| Compound | Space group | Functional | Calculated smallest direct gap [eV] |
|---|---|---|---|
| disodium disulfide | R3m, #160 | GLLB-SC | 2.761 |